Calculated properties

## gaseous BaI, name: barium monoiodide
ωB97M-V//ωB97X-D3(BJ) results
Ba 6s share of the extra electron's orbital in the relaxed anion: 88 %
share of the extra electron's orbital in the relaxed anion that lies outside the free atoms' occupied shells: 9 %
root-mean-square radius of the extra electron's orbital in the relaxed anion: 3.2 Å

## gaseous BaCl, name: barium monochloride
ωB97M-V//ωB97X-D3(BJ) results
Ba 6s share of the extra electron's orbital in the relaxed anion: 87 %
share of the extra electron's orbital in the relaxed anion that lies outside the free atoms' occupied shells: 11 %
root-mean-square radius of the extra electron's orbital in the relaxed anion: 3.3 Å